Simulation summary

According to r²SCAN, Li6Ce2Bi3As (Cm) has an electronic density of states near the Fermi level (within about 0.4 eV) of 1.174 states/eV per atom, a spin polarization P close to the Fermi level of 91.89 % and a maximum local spin moment of 0.892 μB.

At the r²SCAN level, the Pd$_{Ni}$ defect in Al$_3$CuNiPt$_3$ (R3) (1 in 4) shows an electronic density of states near the Fermi level (within about 0.4 eV) of 0.393 states/eV per atom.

According to PBEsol+SOC, Se substituting for B (3-fold site) in UFe2B6 (Immm) (1 in 18) (remark: doubtful) has an electronic density of states near the Fermi level (within about 0.4 eV) of 0.831 states/eV per atom, a total magnetization of the cell of 2.351 μB, a maximum local spin moment of 0.745 μB and a largest orbital moment magnitude on any atom of 0.630 μB.

According to HLE17, the neutral Si$_{Co}$ defect in AlCoSi (P2$_1$/m) (36-atom cell) has an electronic density of states near the Fermi level (within about 0.4 eV) of 0.416 states/eV per atom.

According to rVV10, the Ga$_{Pt}$ defect (next to 3 Se and 3 Te) in Pt$_5$Se$_6$Te$_4$ (P$\bar{3}$m1) (1 in 20) has an electronic density of states near the Fermi level (within about 0.4 eV) of 0.358 states/eV per atom.

At the r2SCAN-L level, the Ag$_{Pd}$ defect in AuPd$_2$Zr (I4/mmm) (1 in 16) shows an electronic density of states near the Fermi level (within about 0.4 eV) of 0.375 states/eV per atom.

At the GGA-PBEsol level, the neutral Rh$_{Sb}$ defect in GaRhSb (F$\bar{4}$3m) (24-atom cell) shows an electronic density of states near the Fermi level (within about 0.4 eV) of 0.468 states/eV per atom.

According to r²SCAN, the Cu$_{Pt}$ defect in CoMnNiPt (Pmmm) (1 in 8) has an electronic density of states near the Fermi level (within about 0.4 eV) of 0.577 states/eV per atom, a spin polarization P close to the Fermi level of -42.13 %, a total magnetization of the cell of 54.65 μB and a maximum local spin moment of 3.842 μB.

At the HSE level, Ag substituting for Mo in MoAl5 (R-3c) (12.5% Ag) shows an electronic density of states near the Fermi level (within about 0.4 eV) of 0.247 states/eV per atom.

At the r2SCAN+D3(BJ)+SOC level, the P$_{As}$ defect in AsCuGeS (R3m) (6.25% P) shows an electronic density of states near the Fermi level (within about 0.4 eV) of 0.084 states/eV per atom.

At the LDA level, CsCl-type AlRu shows an electronic density of states near the Fermi level (within about 0.4 eV) of 0.754 states/eV per atom.

According to optB86b-vdW, NiPdPt$_2$Zr$_4$ (Pm) has an electronic density of states near the Fermi level (within about 0.4 eV) of 0.819 states/eV per atom.

At the r²SCAN level, Co substituting for Fe in FeIrPt6 (C2/m) (1 in 4) shows an electronic density of states near the Fermi level (within about 0.4 eV) of 0.817 states/eV per atom, a spin polarization P close to the Fermi level of -0.96 %, a total magnetization of the cell of 18.46 μB and a maximum local spin moment of 3.556 μB.

According to HSE06+D3(BJ), a neutral Se vacancy (site 7 of 9) in Pt5SSe9 (P3m1) (45-atom cell) has an electronic density of states near the Fermi level (within about 0.4 eV) of 0.179 states/eV per atom.

At the r²SCAN level, the Au$_{Pt}$ defect (next to 8 Co and 4 Pt) in Co$_4$Pt$_5$ (I4/mmm) (1 in 15) shows an electronic density of states near the Fermi level (within about 0.4 eV) of 0.728 states/eV per atom, a spin polarization P close to the Fermi level of -55.04 % and a maximum local spin moment of 2.159 μB.

According to MS-PBEl, AuIn2 (Fm-3m) has an electronic density of states near the Fermi level (within about 0.4 eV) of 0.306 states/eV per atom.

According to SOGGA, a neutral Zn-on-Ti antisite (site 2 of 5) in Ti12ZnGa3 (P4/mmm) (32-atom cell) has an electronic density of states near the Fermi level (within about 0.4 eV) of 1.107 states/eV per atom.

At the r2SCAN+D4 level, CdCu$_6$Ga$_2$Mg$_3$ (P3m1) shows an electronic density of states near the Fermi level (within about 0.4 eV) of 0.225 states/eV per atom.

At the r²SCAN level, Mn substituting for Cu in HfCuAl5 (P4/mmm) (1 in 4) shows an electronic density of states near the Fermi level (within about 0.4 eV) of 0.332 states/eV per atom.

According to GGA-PBEsol, the neutral V$_{Co}$ defect in Co$_2$In$_3$ (P$\bar{3}$m1) (30-atom cell) has an electronic density of states near the Fermi level (within about 0.4 eV) of 0.955 states/eV per atom, a spin polarization P close to the Fermi level of -13.20 % and a maximum local spin moment of 0.359 μB.

At the r²SCAN level, substitutional vanadium on the Ge site in GeHf$_2$ (I4/mcm) (1 in 8) shows an electronic density of states near the Fermi level (within about 0.4 eV) of 0.667 states/eV per atom.

At the r2SCAN-L level, a neutral Sr vacancy (18-fold site) in Sr5Ga9 (C2/m) (42-atom cell) shows an electronic density of states near the Fermi level (within about 0.4 eV) of 0.387 states/eV per atom.

At the optPBE-vdW level, Sn3Te (P4/mmm) shows an electronic density of states near the Fermi level (within about 0.4 eV) of 0.449 states/eV per atom.

According to r2SCAN+rVV10, the neutral Vac$_{W}$ defect (8-fold site) in MnV$_4$W$_3$ (P4/mmm) (32-atom cell) has an electronic density of states near the Fermi level (within about 0.4 eV) of 0.748 states/eV per atom.

According to SG4, CaCo2Ga3 (Cmcm) has an electronic density of states near the Fermi level (within about 0.4 eV) of 0.695 states/eV per atom.

According to LDA, CoGa$_2$HfIr$_2$Ti$_2$ (P$\bar{4}$m2) has an electronic density of states near the Fermi level (within about 0.4 eV) of 0.755 states/eV per atom.

According to GGA-PBEsol, the neutral V$_{C}$ defect (site 1 of 4) in C$_4$Ge$_3$Si (Pm) (32-atom cell) has an electronic density of states near the Fermi level (within about 0.4 eV) of 0.267 states/eV per atom.

According to GGA-PBEsol, a neutral C interstitial in Ti4Ir3 (P63/m) (28-atom cell) has an electronic density of states near the Fermi level (within about 0.4 eV) of 0.742 states/eV per atom.

At the r2SCAN+rVV10 level, the Al$_{Zn}$ defect in antiperovskite CNi$_3$Zn (1 in 8) shows an electronic density of states near the Fermi level (within about 0.4 eV) of 0.638 states/eV per atom.

According to r²SCAN, the neutral V$_{W}$ defect (site 1 of 2) in HfO$_8$TiW$_2$ (Imm2) (36-atom cell) has an electronic density of states near the Fermi level (within about 0.4 eV) of 0.324 states/eV per atom.

At the GGA-PBEsol level, ErIr2Si2 (I4/mmm) (remark: doubtful) shows an electronic density of states near the Fermi level (within about 0.4 eV) of 1.167 states/eV per atom.

At the HSE level, the Ag$_{Au}$ defect in Au$_2$Nb$_3$ (I4/mmm) (1 in 10) shows an electronic density of states near the Fermi level (within about 0.4 eV) of 0.497 states/eV per atom.